Computed values

[Co(C₂H₄NO₂)₂(H₂O)₂]⁺(aq), octahedral, singlet, ligand bound by 2 amine N and 2 carboxyl O; ligand, in any protonation state: glycinate by B3LYP-D4/C-PCM with no outer waters => d(O–H) of the most positively charged hydrogen 0.973 Å, ZPVE 515.6 kJ/mol, coordination number of Co 6
[Fe(C₂H₃N₃)₂(OH)(H₂O)₃]2+ (solvent: water), octahedral, sextet, ligand bound by 2 ring N, protonated at ring N ×2; ligand, in any protonation state: 1,2,4-triazole by B3LYP-D4/C-PCM with no outer waters => d(O–H) of the most positively charged hydrogen 0.972 Å, ZPVE 553.5 kJ/mol, coordination number of Fe 6
[VF₂(OH)(H₂O)₃] in aqueous solution, oct., spin mult. 3 by B3LYP-D4/C-PCM with no outer waters => d(O–H) of the most positively charged hydrogen 0.972 Å, ZPVE 236.9 kJ/mol, coordination number of V 6
[Ta(C₂O₄)₂(OH)₂(H₂O)]− in water, pentagonal bipyramidal, singlet, ligand bound by 4 carboxyl O; ligand, in any protonation state: oxalate by B3LYP-D4/C-PCM with no outer waters => d(O–H) of the most positively charged hydrogen 0.972 Å, ZPVE 275.1 kJ/mol, coordination number of Ta 7